We ran a collision-limit estimate on r2SCAN-D4//PBE0-D3(BJ) on the gas-phase reaction TiCl3(dmp) → TiCl3 + dmp (dmp: 3-dimethylaminopropyl) (remark: not checked against measurements) and found that its log10 of an upper bound on the high-pressure rate constant in s⁻¹ (200 °C) is -8.5, its log10 of an upper bound on the high-pressure rate constant in s⁻¹ (300 °C) is -3.4 and its log10 of an upper bound on the high-pressure rate constant in s⁻¹ (400 °C) is 0.2.
When the gas-phase reaction BI → B + I is calculated with a collision-limit estimate on ωB97M-V//PBE0-D3(BJ) (remark: not checked against measurements), the log10 of an upper bound on the high-pressure rate constant in s⁻¹ (200 °C) is -20.2, the log10 of an upper bound on the high-pressure rate constant in s⁻¹ (300 °C) is -14.0 and the log10 of an upper bound on the high-pressure rate constant in s⁻¹ (400 °C) is -9.6.
We ran a collision-limit estimate on CCSD(T)//PBE0-D3(BJ) on the gas-phase reaction MoF2 → MoF + F (remark: not checked against measurements) and found that its log10 of an upper bound on the high-pressure rate constant in s⁻¹ (200 °C) is -40.0, its log10 of an upper bound on the high-pressure rate constant in s⁻¹ (300 °C) is -30.2 and its log10 of an upper bound on the high-pressure rate constant in s⁻¹ (400 °C) is -23.4.
We ran a collision-limit estimate on ωB97M(2)//PBE0-D3(BJ) on the gas-phase reaction ReCl → Re + Cl (remark: not checked against measurements; a ground state's spin is unsure) and found that its log10 of an upper bound on the high-pressure rate constant in s⁻¹ (200 °C) is -19.2, its log10 of an upper bound on the high-pressure rate constant in s⁻¹ (300 °C) is -13.3 and its log10 of an upper bound on the high-pressure rate constant in s⁻¹ (400 °C) is -9.1.
When the gas-phase reaction GaCl2(NHEt) → GaCl2 + NHEt is calculated with a collision-limit estimate on ωB97M(2)//PBE0-D3(BJ) (remark: not checked against measurements), the log10 of an upper bound on the high-pressure rate constant in s⁻¹ (200 °C) is -18.9, the log10 of an upper bound on the high-pressure rate constant in s⁻¹ (300 °C) is -12.2 and the log10 of an upper bound on the high-pressure rate constant in s⁻¹ (400 °C) is -7.6.
When the gas-phase reaction SiMeCl3 → SiCl3 + Me is calculated with a collision-limit estimate on PBE0-D3(BJ) (remark: not checked against measurements), the log10 of an upper bound on the high-pressure rate constant in s⁻¹ (200 °C) is -23.2, the log10 of an upper bound on the high-pressure rate constant in s⁻¹ (300 °C) is -16.0 and the log10 of an upper bound on the high-pressure rate constant in s⁻¹ (400 °C) is -10.9.
When the gas-phase reaction Mo(CO)5(CNMe) → Mo(CO)4(CNMe) + CO (CNMe: methyl isocyanide) is calculated with a collision-limit estimate on r2SCAN-D4//PBE0-D3(BJ) (remark: not checked against measurements), the log10 of an upper bound on the high-pressure rate constant in s⁻¹ (200 °C) is 0.5, the log10 of an upper bound on the high-pressure rate constant in s⁻¹ (300 °C) is 3.8 and the log10 of an upper bound on the high-pressure rate constant in s⁻¹ (400 °C) is 6.1.
We ran a collision-limit estimate on ωB97M-V//PBE0-D3(BJ) on the gas-phase reaction TaF5(NCMe) → TaF5 + MeCN (NCMe: acetonitrile) (remark: not checked against measurements) and found that its log10 of an upper bound on the high-pressure rate constant in s⁻¹ (200 °C) is 7.5, its log10 of an upper bound on the high-pressure rate constant in s⁻¹ (300 °C) is 9.3 and its log10 of an upper bound on the high-pressure rate constant in s⁻¹ (400 °C) is 10.5.
When the gas-phase reaction InEt2(hmds) → InEt2 + hmds (hmds: bis(trimethylsilyl)amido) is calculated with a collision-limit estimate on CCSD(T)//PBE0-D3(BJ) (remark: not checked against measurements), the log10 of an upper bound on the high-pressure rate constant in s⁻¹ (200 °C) is -18.9, the log10 of an upper bound on the high-pressure rate constant in s⁻¹ (300 °C) is -11.8 and the log10 of an upper bound on the high-pressure rate constant in s⁻¹ (400 °C) is -6.9.
We ran a collision-limit estimate on PBE0-D3(BJ) on the gas-phase reaction Mg(SiH3)Cl → MgCl + SiH3 (remark: not checked against measurements) and found that its log10 of an upper bound on the high-pressure rate constant in s⁻¹ (200 °C) is -8.9, its log10 of an upper bound on the high-pressure rate constant in s⁻¹ (300 °C) is -4.3 and its log10 of an upper bound on the high-pressure rate constant in s⁻¹ (400 °C) is -1.1.
When the gas-phase reaction Cr(C6H6)(CO)3 → Cr(C6H6)(CO)2 + CO is calculated with a collision-limit estimate on PBE0-D3(BJ) (remark: not checked against measurements; a ground state's spin is unsure), the log10 of an upper bound on the high-pressure rate constant in s⁻¹ (200 °C) is -2.5, the log10 of an upper bound on the high-pressure rate constant in s⁻¹ (300 °C) is 1.3 and the log10 of an upper bound on the high-pressure rate constant in s⁻¹ (400 °C) is 3.9.
We ran a collision-limit estimate on r2SCAN-D4//PBE0-D3(BJ) on the gas-phase reaction [Ti(OEt)4]2 → 2 Ti(OEt)4 (remark: not checked against measurements; at the collision or kT/h limit) and found that its log10 of an upper bound on the high-pressure rate constant in s⁻¹ (400 °C) is 13.1.
We ran a collision-limit estimate on ωB97M-V//PBE0-D3(BJ) on the gas-phase reaction AlMe2(NHEt) → AlMe2 + NHEt (remark: not checked against measurements) and found that its log10 of an upper bound on the high-pressure rate constant in s⁻¹ (200 °C) is -28.8, its log10 of an upper bound on the high-pressure rate constant in s⁻¹ (300 °C) is -20.5 and its log10 of an upper bound on the high-pressure rate constant in s⁻¹ (400 °C) is -14.6.
We ran a collision-limit estimate on ωB97M-V//PBE0-D3(BJ) on the gas-phase reaction BCl2(OiPr) → BCl(OiPr) + Cl (remark: not checked against measurements) and found that its log10 of an upper bound on the high-pressure rate constant in s⁻¹ (200 °C) is -39.0, its log10 of an upper bound on the high-pressure rate constant in s⁻¹ (300 °C) is -29.2 and its log10 of an upper bound on the high-pressure rate constant in s⁻¹ (400 °C) is -22.3.
When the gas-phase reaction [ZnMe(OiPr)]2 → 2 ZnMe(OiPr) is calculated with a collision-limit estimate on r2SCAN-D4//PBE0-D3(BJ) (remark: not checked against measurements), the log10 of an upper bound on the high-pressure rate constant in s⁻¹ (200 °C) is 2.5, the log10 of an upper bound on the high-pressure rate constant in s⁻¹ (300 °C) is 5.5 and the log10 of an upper bound on the high-pressure rate constant in s⁻¹ (400 °C) is 7.6.
We ran a collision-limit estimate on ωB97M-V//PBE0-D3(BJ) on the gas-phase reaction SiMe2(OH)2 → SiMe(OH)2 + Me (remark: not checked against measurements) and found that its log10 of an upper bound on the high-pressure rate constant in s⁻¹ (200 °C) is -25.8, its log10 of an upper bound on the high-pressure rate constant in s⁻¹ (300 °C) is -18.0 and its log10 of an upper bound on the high-pressure rate constant in s⁻¹ (400 °C) is -12.5.
We ran a collision-limit estimate on ωB97M-V//PBE0-D3(BJ) on the gas-phase reaction BCl2(OEt) → BCl(OEt) + Cl (remark: not checked against measurements) and found that its log10 of an upper bound on the high-pressure rate constant in s⁻¹ (200 °C) is -38.9, its log10 of an upper bound on the high-pressure rate constant in s⁻¹ (300 °C) is -29.0 and its log10 of an upper bound on the high-pressure rate constant in s⁻¹ (400 °C) is -22.1.
We ran a collision-limit estimate on PBE0-D3(BJ) on the gas-phase reaction SiCl2(OH)2 → SiCl2(OH) + OH (remark: not checked against measurements) and found that its log10 of an upper bound on the high-pressure rate constant in s⁻¹ (200 °C) is -39.3, its log10 of an upper bound on the high-pressure rate constant in s⁻¹ (300 °C) is -29.1 and its log10 of an upper bound on the high-pressure rate constant in s⁻¹ (400 °C) is -22.0.
We ran a collision-limit estimate on ωB97M-V//PBE0-D3(BJ) on the gas-phase reaction V(SMe)4 → V(SMe)3 + SMe (remark: not checked against measurements; unsure, as CCSD(T) disagrees) and found that its log10 of an upper bound on the high-pressure rate constant in s⁻¹ (200 °C) is -5.6, its log10 of an upper bound on the high-pressure rate constant in s⁻¹ (300 °C) is -1.2 and its log10 of an upper bound on the high-pressure rate constant in s⁻¹ (400 °C) is 1.9.
We ran a collision-limit estimate on r2SCAN-D4//PBE0-D3(BJ) on the gas-phase reaction Li(OiPr) → Li + OiPr (remark: not checked against measurements) and found that its log10 of an upper bound on the high-pressure rate constant in s⁻¹ (200 °C) is -22.9, its log10 of an upper bound on the high-pressure rate constant in s⁻¹ (300 °C) is -16.1 and its log10 of an upper bound on the high-pressure rate constant in s⁻¹ (400 °C) is -11.3.
When the gas-phase reaction LaCl3(NH2Me) → LaCl3 + MeNH2 is calculated with a collision-limit estimate on r2SCAN-D4//PBE0-D3(BJ) (remark: not checked against measurements), the log10 of an upper bound on the high-pressure rate constant in s⁻¹ (200 °C) is 4.4, the log10 of an upper bound on the high-pressure rate constant in s⁻¹ (300 °C) is 6.8 and the log10 of an upper bound on the high-pressure rate constant in s⁻¹ (400 °C) is 8.5.
When the gas-phase reaction W(PF3)5 → W(PF3)4 + PF3 is calculated with a collision-limit estimate on ωB97M-V//PBE0-D3(BJ) (remark: not checked against measurements), the log10 of an upper bound on the high-pressure rate constant in s⁻¹ (200 °C) is -2.7, the log10 of an upper bound on the high-pressure rate constant in s⁻¹ (300 °C) is 0.9 and the log10 of an upper bound on the high-pressure rate constant in s⁻¹ (400 °C) is 3.5.
When the gas-phase reaction Ti(MeCp)(OiPr)3 → Ti(MeCp)(OiPr)2 + OiPr is calculated with a collision-limit estimate on PBE0-D3(BJ) (remark: not checked against measurements), the log10 of an upper bound on the high-pressure rate constant in s⁻¹ (200 °C) is -18.1, the log10 of an upper bound on the high-pressure rate constant in s⁻¹ (300 °C) is -11.4 and the log10 of an upper bound on the high-pressure rate constant in s⁻¹ (400 °C) is -6.7.
When the gas-phase reaction Ti(NHMe)(OMe)3 → Ti(OMe)3 + NHMe is calculated with a collision-limit estimate on r2SCAN-D4//PBE0-D3(BJ) (remark: not checked against measurements), the log10 of an upper bound on the high-pressure rate constant in s⁻¹ (200 °C) is -14.2, the log10 of an upper bound on the high-pressure rate constant in s⁻¹ (300 °C) is -8.2 and the log10 of an upper bound on the high-pressure rate constant in s⁻¹ (400 °C) is -3.9.